{"formula": "SnPtO4", "sg": "C2/m", "case": "sheet, 2 layers", "xc": "HSE06+D3", "mean nearest-neighbour distance [Å]": 2.026, "thickness between the outermost atoms [Å]": 6.304, "mean layer spacing [Å]": 4.373}
{"formula": "In5PAs2Sb2", "sg": "I-4m2", "case": "(100)-oriented surface, 6.6-Å-thick slab", "xc": "DFT (r2SCAN)", "mean nearest-neighbour distance [Å]": 2.676, "film thickness measured between the outermost atomic centers [Å]": 5.205, "minimum interatomic distance [Å]": 2.562}
{"formula": "Mg4RhAu2Ag", "sg": "R-3m", "case": "(11-20) surface, 6.8 Å film", "xc": "DFT (r2SCAN)", "mean nearest-neighbour distance [Å]": 2.697, "film thickness measured between the outermost atomic centers [Å]": 4.875, "minimum interatomic distance [Å]": 2.604}
{"formula": "AuCu2SiS4", "sg": "I-42m", "case": "(100) surface, 5.4 Å film", "xc": "DFT (r2SCAN)", "mean nearest-neighbour distance [Å]": 2.165, "film thickness measured between the outermost atomic centers [Å]": 5.298, "minimum interatomic distance [Å]": 2.074}
{"formula": "TaVSi", "sg": "P4/nmm", "case": "(100) surface, 15.8 Å film", "xc": "DFT (r2SCAN)", "mean nearest-neighbour distance [Å]": 2.527, "film thickness measured between the outermost atomic centers [Å]": 14.37, "minimum interatomic distance [Å]": 2.472}
{"formula": "HfZrNb2N4", "sg": "P3m1", "case": "(11-20)-oriented surface, 4.6-Å-thick slab", "xc": "DFT (r2SCAN)", "mean nearest-neighbour distance [Å]": 2.053, "film thickness measured between the outermost atomic centers [Å]": 3.040, "minimum interatomic distance [Å]": 1.970}
{"formula": "Mo3Co3Al2", "sg": "R32", "case": "(10-10)-oriented surface, 6.0-Å-thick slab", "xc": "DFT (r2SCAN)", "mean nearest-neighbour distance [Å]": 2.405, "film thickness measured between the outermost atomic centers [Å]": 4.507, "minimum interatomic distance [Å]": 2.311}
{"formula": "InCuGa2O4", "sg": "P-6m2", "case": "(11-20)-oriented surface, 7.5-Å-thick slab", "xc": "DFT-PBEsol", "mean nearest-neighbour distance [Å]": 1.923, "film thickness measured between the outermost atomic centers [Å]": 6.179, "minimum interatomic distance [Å]": 1.822}
{"formula": "ZrSn3S7Se", "sg": "Pm", "case": "two-dimensional crystal, 1 monolayer", "xc": "HSE06+D3", "mean nearest-neighbour distance [Å]": 2.557, "thickness between the outermost atoms [Å]": 3.072, "a [Å]": 3.664, "lattice parameter b [Å]": 12.75}
{"formula": "Ir2CoZn", "case": "(100) thin film, ≈9 Å thick, Co → Fe substitution at the outermost Co sites", "xc": "DFT-PBEsol", "remark": "doubtful", "mean nearest-neighbour distance [Å]": 2.571, "thickness between the outermost atoms [Å]": 7.604, "distance from a substituted site to the nearest host atom in the film [Å]": 2.537}
{"formula": "ScHf3Te8", "sg": "C2/m", "case": "two-dimensional crystal, 2-layer slab", "xc": "rVV10", "mean nearest-neighbour distance [Å]": 2.916, "thickness between the outermost atoms [Å]": 10.58, "mean layer spacing [Å]": 6.989}
{"formula": "BaIr2Sn2", "sg": "P4/nmm", "case": "(100) surface, 9.1 Å film", "xc": "DFT (r2SCAN)", "mean nearest-neighbour distance [Å]": 2.747, "film thickness measured between the outermost atomic centers [Å]": 7.278, "minimum interatomic distance [Å]": 2.581}
{"formula": "Rb2PdO2", "sg": "Cmc21", "case": "(010)-oriented surface, 11.2-Å-thick slab", "xc": "hybrid DFT (HSE06)", "mean nearest-neighbour distance [Å]": 2.305, "film thickness measured between the outermost atomic centers [Å]": 9.483, "minimum interatomic distance [Å]": 2.042}
{"formula": "Cd3ZnS3Te", "sg": "Cm", "case": "(010) surface, 6.2 Å film", "xc": "hybrid DFT (HSE06)", "mean nearest-neighbour distance [Å]": 2.445, "film thickness measured between the outermost atomic centers [Å]": 4.958, "minimum interatomic distance [Å]": 2.268}
{"formula": "LaPd2Ga", "sg": "R-3m", "case": "(11-20)-oriented surface, 6.6-Å-thick slab", "xc": "DFT (r2SCAN)", "mean nearest-neighbour distance [Å]": 2.652, "film thickness measured between the outermost atomic centers [Å]": 4.459, "minimum interatomic distance [Å]": 2.525}
{"formula": "Zr6Al2P", "sg": "P-62m", "case": "(10-10)-oriented surface, 19.5-Å-thick slab", "xc": "DFT (r2SCAN)", "mean nearest-neighbour distance [Å]": 2.786, "film thickness measured between the outermost atomic centers [Å]": 17.79, "minimum interatomic distance [Å]": 2.652}
{"formula": "K2TiF5", "sg": "Immm", "case": "(100)-oriented surface, 4.0-Å-thick slab", "xc": "DFT (r2SCAN)", "mean nearest-neighbour distance [Å]": 2.059, "film thickness measured between the outermost atomic centers [Å]": 3.518, "minimum interatomic distance [Å]": 1.832}
{"formula": "Ca2ZrO4", "sg": "Pbam", "case": "(010)-oriented surface, 4.9-Å-thick slab", "xc": "hybrid DFT (HSE06)", "mean nearest-neighbour distance [Å]": 2.103, "film thickness measured between the outermost atomic centers [Å]": 3.529, "minimum interatomic distance [Å]": 2.058}
{"formula": "Ge5Te6", "sg": "C2/m", "case": "(110)-oriented surface, 11.6-Å-thick slab", "xc": "DFT (r2SCAN)", "mean nearest-neighbour distance [Å]": 2.684, "film thickness measured between the outermost atomic centers [Å]": 11.57, "minimum interatomic distance [Å]": 2.569}
{"formula": "Zr2TiN", "sg": "Immm", "case": "(100) surface, 6.6 Å film", "xc": "DFT (r2SCAN)", "mean nearest-neighbour distance [Å]": 2.121, "film thickness measured between the outermost atomic centers [Å]": 5.101, "minimum interatomic distance [Å]": 2.042}
{"formula": "MgLaCu2Ga2", "sg": "P-3m1", "case": "(11-20)-oriented surface, 8.5-Å-thick slab", "xc": "DFT (r2SCAN)", "mean nearest-neighbour distance [Å]": 2.606, "film thickness measured between the outermost atomic centers [Å]": 6.470, "minimum interatomic distance [Å]": 2.416}
{"formula": "HfPt2S3Se3", "sg": "Cm", "case": "two-dimensional crystal, 1 monolayer", "xc": "HSE06+D3", "mean nearest-neighbour distance [Å]": 2.444, "thickness between the outermost atoms [Å]": 3.270, "a [Å]": 3.620, "lattice parameter b [Å]": 18.13}
{"formula": "Hf3Ti2C5", "sg": "Immm", "case": "(010) surface, 4.5 Å film", "xc": "DFT (r2SCAN)", "mean nearest-neighbour distance [Å]": 2.145, "film thickness measured between the outermost atomic centers [Å]": 2.384, "minimum interatomic distance [Å]": 2.059}
{"formula": "Fe2Pd3Au", "sg": "P4/mmm", "case": "(110) surface, 5.8 Å film", "xc": "DFT (r2SCAN)", "mean nearest-neighbour distance [Å]": 2.612, "film thickness measured between the outermost atomic centers [Å]": 4.186, "minimum interatomic distance [Å]": 2.513}